## ordered AlAs0.5P0.5 in P-4m2
PET-MAD-S 1.6+D3(BJ) (machine-learned potential) results
energy of mixing ΔE_mix (reference states: AlP and AlAs, both in space group F-43m): 7.380 meV per atom